| crystal | system | theory | remark | net magnetic moment (spin only) in charge state -1 [μ_B] | shortest W–W internuclear distance across the vacancy with defect charge q = -1 [angstrom] | peak single-atom spin from Hirshfeld population analysis, on W, in the -1 charge state [μ_B] |
|---|---|---|---|---|---|---|
| Se vacancy near the interface of amorphous HfO2 on monolayer WSe2 | 1.6 Å from interface 2 on the monolayer WSe2 side, 3-fold W-coordinated site | HSE06+D3(BJ) | one site in one model | 1 | 2.93 | 0.57 |